DFT results

Task: estimate the r²SCAN result for Pt$_{3}$SeS$_{3}$Te$_{2}$ in P3m1 (under biaxial strain of +2.4% in the (0001) plane, other dimensions fixed).
Answer: electronic density of states near the Fermi level (within about 0.2 eV) 0.369 states/eV per atom

Q: What does r²SCAN give for Au$_{2}$Ag$_{3}$ in Immm?
A: The electronic density of states near the Fermi level (within about 0.2 eV) is 0.246 states/eV per atom.

Q: What does rMS-RPBEl give for BaAu$_{2}$ in P6/mmm (remark: doubtful)?
A: The electronic density of states near the Fermi level (within about 0.2 eV) is 0.369 states/eV per atom and the mean Fermi speed is 5.928 10⁵ m/s.

Q: What does HSE give for HfSn$_{2}$ in Cmcm (biaxially strained by -0.75% in the (001) plane)?
A: The electronic density of states near the Fermi level (within about 0.2 eV) is 0.283 states/eV per atom, the strain energy is 1.087 meV per atom and the avg. in-plane stress (+ = tension) is -1.071 GPa.

Task: estimate the WC result for Ag2InSnSb2 in R3m.
Answer: electronic density of states near the Fermi level (within about 0.2 eV) 0.411 states/eV per atom

Q: What does GGA-PBEsol give for MoNiAl$_{2}$ in Fm-3m (biaxially strained by +2% in the (001) plane)?
A: The electronic density of states near the Fermi level (within about 0.2 eV) is 0.885 states/eV per atom, the mean Fermi speed is 3.637 10⁵ m/s, the Drude plasma energy ħω_p averaged over directions is 5.423 eV, the ab-plane unscreened plasma frequency is 5.529 eV, the intraband plasma energy for polarisation parallel to the c axis is 5.203 eV and the product of resistivity and electron mean free path, averaged over directions is 7.084 10⁻¹⁶ Ω m².

Q: What does WC give for InRhTe$_{2}$ in R-3m?
A: The electronic density of states near the Fermi level (within about 0.2 eV) is 0.579 states/eV per atom and the mean Fermi speed is 4.637 10⁵ m/s.

Q: What does SCAN give for MoPt$_{2}$ in I4/mmm (fixed TaPt$_{2}$ cell) (remark: doubtful: the average over energy may be far from the value at the Fermi level itself, and can even change the other way)?
A: The electronic density of states near the Fermi level (within about 0.2 eV) is 0.641 states/eV per atom.

Task: estimate the HISS result for MoAlSi in P3$_{2}$12.
Answer: electronic density of states near the Fermi level (within about 0.2 eV) 0.407 states/eV per atom

Task: estimate the WC result for CaIrSn in P4/nmm.
Answer: electronic density of states near the Fermi level (within about 0.2 eV) 0.492 states/eV per atom

Task: estimate the AM05 result for PbGe4 in R3m (on the lattice of SnGe4).
Answer: electronic density of states near the Fermi level (within about 0.2 eV) 0.090 states/eV per atom

Q: What does optB88-vdW give for SrPtP$_{2}$ in P2/m (fixed SrPtAs$_{2}$ cell)?
A: The electronic density of states near the Fermi level (within about 0.2 eV) is 0.127 states/eV per atom.

Task: estimate the r2SCAN+SOC result for Co$_{2}$Si in Fm-3m.
Answer: electronic density of states near the Fermi level (within about 0.2 eV) 1.250 states/eV per atom, highest spin moment of any atom 0.428 μB and maximum absolute local orbital moment 0.032 μB

Task: estimate the r²SCAN result for TiZn$_{3}$ in P6$_{3}$/mmc.
Answer: electronic density of states near the Fermi level (within about 0.2 eV) 0.454 states/eV per atom

Q: What does WC give for YPd$_{2}$As$_{2}$ in P-3m1 (fixed YCu$_{2}$As$_{2}$ cell)?
A: The electronic density of states near the Fermi level (within about 0.2 eV) is 0.519 states/eV per atom.

Task: estimate the r²SCAN result for Ga$_{2}$AsBi in R3m (fixed Ga$_{2}$AsSb cell).
Answer: electronic density of states near the Fermi level (within about 0.2 eV) 0.055 states/eV per atom

Task: estimate the r²SCAN result for ScPtAg$_{2}$ in P4/mmm (at a pressure of 10 GPa).
Answer: electronic density of states near the Fermi level (within about 0.2 eV) 0.607 states/eV per atom and mean Fermi speed 4.681 10⁵ m/s

Task: estimate the vdW-DF-cx result for Mo$_{2}$CoB$_{2}$ in Immm (biaxially strained by +1% in the (001) plane).
Answer: electronic density of states near the Fermi level (within about 0.2 eV) 0.542 states/eV per atom

Q: What does r²SCAN give for V$_{6}$RuCo in Pm-3?
A: The electronic density of states near the Fermi level (within about 0.2 eV) is 0.765 states/eV per atom.

Q: What does r²SCAN give for ScNi2Ge2 in I4/mmm?
A: The electronic density of states near the Fermi level (within about 0.2 eV) is 0.703 states/eV per atom.

Q: What does r²SCAN give for VW$_{3}$CN$_{3}$ in P-6m2?
A: The electronic density of states near the Fermi level (within about 0.2 eV) is 0.435 states/eV per atom.

Task: estimate the LDA result for TaMnIrNi in Pmmm.
Answer: electronic density of states near the Fermi level (within about 0.2 eV) 0.949 states/eV per atom, mean Fermi speed 2.943 10⁵ m/s, spin polarisation of the electronic states near the Fermi level 0.76 % and highest spin moment of any atom 2.065 μB

Task: estimate the HSE result for NbCo$_{2}$Zn in Fm-3m (under biaxial strain of +2.4% in the (001) plane, other dimensions fixed).
Answer: electronic density of states near the Fermi level (within about 0.2 eV) 0.360 states/eV per atom, spin polarisation of the electronic states near the Fermi level -40.81 % and highest spin moment of any atom 1.917 μB

Q: What does WC give for CdSc$_{2}$ZrO in P4/mmm?
A: The electronic density of states near the Fermi level (within about 0.2 eV) is 0.540 states/eV per atom.